Simulation summary

crystal  system  functional  remark  ΔE_rxn (separated reactants → adsorbed products) [eV]  reaction energy from the separated reactants to the separated products [eV]  desorption energy E_des of the gas-phase product [eV]
chlorinated monoclinic HfO2(-111) surface with 2.3 terminal and 6.9 bridging Cl atoms per nm²  reaction Mo(PhEt)2 → Mo(PhEt)* + PhEt (Mo(PhEt)2 = bis(ethylbenzene)molybdenum), supercell area of 1.31 nm²  optB88-vdW//r2SCAN+rVV10  not checked against measurements; includes the strain of a crowded layer  0.05  0.86  0.82